Crystal  Case  Method  Remark  Segregation energy relative to a substitutional site in bulk NiAl (negative = favorable segregation) [eV]
substitutional Cu at the Ni site of the Σ5 (310)[001] symmetric tilt grain boundary in CsCl-type NiAl  substituting for Ni 1.2 Å from the boundary plane, one solute atom per 0.78 nm²  r²SCAN  not checked against measurements  -0.26